According to r2SCAN, a tungsten atom occupying a tantalum lattice site in B4 Ta2 Ti1 in Immm, #71 (1 in 10) has a substitution energy of 0.86 eV.
At the PBEsol level, ordered La$_3$Sn$_{0.5}$Ge$_{0.5}$ in P4/mmm, #123 shows a density of states within about 0.4 eV of the Fermi level of 1.139 states/eV per atom.
At the HSEsol level, a sheet of HfZrS3Se in C2/m (5 layers) shows an electron affinity of 5.23 eV.
At the LDA level, the (110) surface of Ni1 Sc1 in Pm$\bar{3}$m, #221 (17.7 Å film) shows a density of states within about 0.2 eV of the Fermi level of 0.663 states/eV per atom.
At the PBEsol level, a neutral yttrium antisite on the copper site in Cu1 Sc1 Y1 in I4mm, #107 (27-atom cell, from the pure elements) shows a formation energy of 1.49 eV.
According to r2SCAN, a rhenium atom occupying a manganese lattice site (site 1 of 3) in Ga1 Mn1 in R$\bar{3}$m, #166 (1 in 13) (remark: doubtful) has a lattice constant a of 12.79 Å, a lattice constant c of 8.013 Å, a mean distance from the doped site to its 12 nearest neighbours of 2.622 Å and a change in volume per atom of 2.146 %.
According to r2SCAN, a (0001) film of NbCo3 (about 14 Å thick, with Rh for the outermost Co) has a work function of 5.22 eV.
According to HSE06, As1 S2 Sb2 in C2/m, #12 has a calculated widest gap near the Fermi level of 0.619 eV and a calculated gap between filled and empty levels of 0.619 eV.